DFT results

formula; theory; remark; k_ex per path, adatom ↔ surface atom (T = 25 °C) [s⁻¹]; k_ex per path, adatom ↔ surface atom (T = 100 °C) [s⁻¹]; k_ex per path, adatom ↔ surface atom (T = 250 °C) [s⁻¹]; k_ex per path, adatom ↔ surface atom (T = 400 °C) [s⁻¹]
single Mn adatom on the Cu(100) surface; transition-state theory on r2SCAN+rVV10; "this method missed its lab check on barriers; the prefactor is assumed, and may be tenfold off"; 3.1e-05; 0.081; 650; 94000